First-principles data

| Formula | Space group | System | Theory | Result |
|---|---|---|---|---|
| Au1 Ir1 Sr4 | P4/mmm | 197Au Mössbauer effect | r2SCAN meta-GGA | ΔE_Q(Au) -0.07 mm/s |
| Au1 Ga2 Hf2 | P4/mbm | 197Au Mössbauer effect | r2SCAN meta-GGA | ΔE_Q(Au) -0.68 mm/s; Au-site V_zz -6.42 ×10²¹ V/m²; Au quadrupolar asymmetry parameter η_Q 0.00 |
| Ir2 La1 Rh1 | R-3m | 193Ir Mössbauer effect | r2SCAN meta-GGA | ΔE_Q(Ir) -2.90 mm/s; Ir-site V_zz -18.7 ×10²¹ V/m²; Ir quadrupolar asymmetry parameter η_Q 0.19 |
| Au1 Ca1 Ga2 Rh1 | P4/nmm | 197Au Mössbauer effect | r2SCAN meta-GGA | ΔE_Q(Au) 1.48 mm/s; Au-site V_zz 14.0 ×10²¹ V/m²; Au quadrupolar asymmetry parameter η_Q 0.00 |
| HfIrGe | P-62m | 193Ir Mössbauer spectrum | r2SCAN meta-GGA | ΔE_Q(Ir) -1.29 mm/s; Ir-site V_zz -8.37 ×10²¹ V/m²; Ir quadrupolar asymmetry parameter η_Q 0.02 |
| NiRuRhIr | R3m | 193Ir Mössbauer spectrum | r2SCAN meta-GGA | ΔE_Q(Ir) 0.63 mm/s; Ir-site V_zz 4.08 ×10²¹ V/m²; Ir quadrupolar asymmetry parameter η_Q 0.00 |
| Au1 Co3 Sb12 | R-3 | 197Au Mössbauer effect | r²SCAN+rVV10 | ΔE_Q(Au) -0.15 mm/s; Au-site V_zz -1.38 ×10²¹ V/m²; Au quadrupolar asymmetry parameter η_Q 0.00 |
| Au2SiTe3 | Imm2 | 197Au Mössbauer spectrum | r²SCAN+rVV10 | ΔE_Q(Au) 0.48 mm/s; Au-site V_zz 4.41 ×10²¹ V/m²; Au quadrupolar asymmetry parameter η_Q 0.36 |
| Al2 Cu2 Ir1 Ni1 Ti2 | P-4m2 | 193Ir Mössbauer effect | r2SCAN meta-GGA | ΔE_Q(Ir) 0.23 mm/s; Ir-site V_zz 1.46 ×10²¹ V/m²; Ir quadrupolar asymmetry parameter η_Q 0.00 |
| Y3Mg3Ir2Al | P-62m | 193Ir Mössbauer spectrum | r2SCAN meta-GGA | ΔE_Q(Ir) 1.91 mm/s; Ir-site V_zz 12.4 ×10²¹ V/m²; Ir quadrupolar asymmetry parameter η_Q 0.00 |
| Au1 Pd3 Te8 | C2/m | 197Au Mössbauer effect | r²SCAN+rVV10 | ΔE_Q(Au) 0.99 mm/s; Au-site V_zz 8.91 ×10²¹ V/m²; Au quadrupolar asymmetry parameter η_Q 0.54 |
| Ba1 Ga9 Ir2 | P6/mmm | 193Ir Mössbauer effect | r2SCAN meta-GGA | ΔE_Q(Ir) -0.19 mm/s |
| Sc2HfAuN | P4/mmm | 197Au Mössbauer spectrum | r2SCAN meta-GGA | ΔE_Q(Au) 0.18 mm/s; Au-site V_zz 1.70 ×10²¹ V/m²; Au quadrupolar asymmetry parameter η_Q 0.00 |
| Au1 Ba1 Sn4 | Cmcm | 197Au Mössbauer effect | r2SCAN meta-GGA | ΔE_Q(Au) -0.63 mm/s; Au-site V_zz -5.81 ×10²¹ V/m²; Au quadrupolar asymmetry parameter η_Q 0.33 |
| Co3 Fe1 Ir1 | C2/m | 193Ir Mössbauer effect | r2SCAN meta-GGA | ΔE_Q(Ir) 0.20 mm/s; Ir-site V_zz 1.10 ×10²¹ V/m²; Ir quadrupolar asymmetry parameter η_Q 0.98 |
| Ba6IrAg2Au | P21/c | 197Au Mössbauer spectrum | r2SCAN meta-GGA | ΔE_Q(Au) 0.53 mm/s; Au-site V_zz 4.33 ×10²¹ V/m²; Au quadrupolar asymmetry parameter η_Q 1 |